{"compound": "monoclinic LaBeZnH7", "space_group": "Cm", "method": "r2SCANh", "E_f [eV per atom]": -0.29}
{"compound": "trigonal HfTaC", "space_group": "P3m1", "method": "rev-vdW-DF2", "E_f [eV per atom]": -0.62}